We ran r2SCAN+rVV10 on rhombohedral ErOCl [R-3m] (temperature: 300) and found that its c-axis κ_lat at 300 K from first-principles Boltzmann transport (r²SCAN) is 1.41 W/m-K.
When tetragonal ordered KMg0.75Zn0.25As [P-42m] (temperature: 300) is calculated with r2SCAN meta-GGA, the c-axis κ_lat at 300 K from first-principles Boltzmann transport (r²SCAN) is 1.28 W/m-K.
When trigonal Al2Ni2Mg2O9 [P-3c1] (temperature: 300) is calculated with r2SCAN meta-GGA, the c-axis κ_lat at 300 K from first-principles Boltzmann transport (r²SCAN) is 19.41 W/m-K.
When monoclinic GaTlCs6Sb4 [P21/m] (temperature: 300) is calculated with r2SCAN meta-GGA, the c-axis κ_lat at 300 K from first-principles Boltzmann transport (r²SCAN) is 0.14 W/m-K.
When LiInSi [F-43m] (temperature: 300) is calculated with r2SCAN+rVV10, the c-axis κ_lat at 300 K from first-principles Boltzmann transport (r²SCAN) is 11.90 W/m-K.
We ran r2SCAN meta-GGA on orthorhombic AlGaMgO4 [Imma] (temperature: 300, grain: 20) and found that its c-axis κ_lat at 300 K from first-principles Boltzmann transport (r²SCAN) is 41.72 W/m-K.
We ran r2SCAN meta-GGA on tetragonal SnGa2ZnN4 [I-4] (temperature: 300) and found that its c-axis κ_lat at 300 K from first-principles Boltzmann transport (r²SCAN) is 63.94 W/m-K.
We ran r2SCAN meta-GGA on cubic PtSeS [F-43m] (temperature: 300) and found that its c-axis κ_lat at 300 K from first-principles Boltzmann transport (r²SCAN) is 36.57 W/m-K and its lattice thermal conductivity enhancement on isotopic purification at 300 K (r2SCAN) is 3.4 %.
When monoclinic Au2SbAsTe2 [P21/c] (temperature: 300) is calculated with r2SCAN+rVV10, the c-axis κ_lat at 300 K from first-principles Boltzmann transport (r²SCAN) is 3.02 W/m-K.
We ran r2SCAN meta-GGA on monoclinic CaMgTe2O6 [P21/c] (temperature: 300) and found that its c-axis κ_lat at 300 K from first-principles Boltzmann transport (r²SCAN) is 4.48 W/m-K.
When B1 CaPo (temperature: 300) is calculated with r2SCAN meta-GGA, the c-axis κ_lat at 300 K from first-principles Boltzmann transport (r²SCAN) is 7.99 W/m-K.
We ran r2SCAN meta-GGA on Cs4BaSr3Sb3AsO12 [R3] (temperature: 300) and found that its c-axis κ_lat at 300 K from first-principles Boltzmann transport (r²SCAN) is 0.36 W/m-K.
We ran r2SCAN+rVV10 on tetragonal BeZnSe2 [I-42d] (temperature: 300) and found that its c-axis κ_lat at 300 K from first-principles Boltzmann transport (r²SCAN) is 18.16 W/m-K.
We ran r2SCAN+rVV10 on trigonal BeMg2TeSe2 [P3m1] (temperature: 300) and found that its c-axis κ_lat at 300 K from first-principles Boltzmann transport (r²SCAN) is 14.65 W/m-K.
We ran r2SCAN meta-GGA on tetragonal ordered Mg0.5Hg0.25Cd0.25S [P-42m] (temperature: 300) and found that its c-axis κ_lat at 300 K from first-principles Boltzmann transport (r²SCAN) is 2.40 W/m-K.
When monoclinic SnZnAg2S4 [Pc] (temperature: 300) is calculated with r2SCAN+rVV10, the c-axis κ_lat at 300 K from first-principles Boltzmann transport (r²SCAN) is 0.69 W/m-K.
We ran r2SCAN+rVV10 on tetragonal SnMgRb2Te4 [I-42m] (temperature: 300) and found that its c-axis κ_lat at 300 K from first-principles Boltzmann transport (r²SCAN) is 1.81 W/m-K.
When rocksalt AlN (temperature: 300, grain: 20) is calculated with r2SCAN meta-GGA, the c-axis κ_lat at 300 K from first-principles Boltzmann transport (r²SCAN) is 75.32 W/m-K. Experimentally, AlN (P63mc) has a thermal conductivity of 170 W/(m K) (manufacturer's data).
When tetragonal B2AsP [I-42d] (temperature: 300) is calculated with r2SCAN meta-GGA, the c-axis κ_lat at 300 K from first-principles Boltzmann transport (r²SCAN) is 261.54 W/m-K and the lattice thermal conductivity enhancement on isotopic purification at 300 K (r2SCAN) is 4.3 %.
We ran r2SCAN meta-GGA on tetragonal ordered ZnSe0.5S0.5 [P-4m2] (temperature: 300) and found that its c-axis κ_lat at 300 K from first-principles Boltzmann transport (r²SCAN) is 17.05 W/m-K.
When ScS2 [C2/m] (temperature: 300) is calculated with r2SCAN meta-GGA, the c-axis κ_lat at 300 K from first-principles Boltzmann transport (r²SCAN) is 9.43 W/m-K.
We ran r2SCAN+rVV10 on half-Heusler IrTaGe (temperature: 300, grain: 20) and found that its c-axis κ_lat at 300 K from first-principles Boltzmann transport (r²SCAN) is 35.63 W/m-K.
We ran r2SCAN meta-GGA on tetragonal AlZn2BiAg2Te2O12 [I41/acd] (temperature: 300) and found that its c-axis κ_lat at 300 K from first-principles Boltzmann transport (r²SCAN) is 1.40 W/m-K.
When trigonal YGeTaO6 [P312] (temperature: 300) is calculated with r2SCAN meta-GGA, the c-axis κ_lat at 300 K from first-principles Boltzmann transport (r²SCAN) is 5.87 W/m-K.
When RbPaO3 [Pm-3m] (temperature: 300) is calculated with r2SCAN meta-GGA, the c-axis κ_lat at 300 K from first-principles Boltzmann transport (r²SCAN) is 7.98 W/m-K.
When monoclinic PtPdNd2O5 [Pm] (temperature: 300) is calculated with r2SCAN meta-GGA, the c-axis κ_lat at 300 K from first-principles Boltzmann transport (r²SCAN) is 6.44 W/m-K.
When chalcopyrite MgGeP2 (temperature: 300) is calculated with r2SCAN meta-GGA, the c-axis κ_lat at 300 K from first-principles Boltzmann transport (r²SCAN) is 25.80 W/m-K and the lattice thermal conductivity enhancement on isotopic purification at 300 K (r2SCAN) is 5.6 %.
When orthorhombic Al2CdTe4 [Pmm2] (temperature: 300) is calculated with r2SCAN+rVV10, the c-axis κ_lat at 300 K from first-principles Boltzmann transport (r²SCAN) is 1.79 W/m-K.
When Al6WO12 [R-3] (temperature: 300) is calculated with r2SCAN meta-GGA, the c-axis κ_lat at 300 K from first-principles Boltzmann transport (r²SCAN) is 15.02 W/m-K.
When tetragonal B4As3P [P-4m2] (temperature: 300) is calculated with r2SCAN meta-GGA, the c-axis κ_lat at 300 K from first-principles Boltzmann transport (r²SCAN) is 262.52 W/m-K.
When Tl2CdSiTe4 [I-42m] (temperature: 300) is calculated with r2SCAN+rVV10, the c-axis κ_lat at 300 K from first-principles Boltzmann transport (r²SCAN) is 0.66 W/m-K.
When double perovskite ScBa2SbO6 (temperature: 300) is calculated with r2SCAN meta-GGA, the c-axis κ_lat at 300 K from first-principles Boltzmann transport (r²SCAN) is 9.28 W/m-K and the κ_lat/α_linear (r2SCAN, 300 K) is 1.07 MW/m.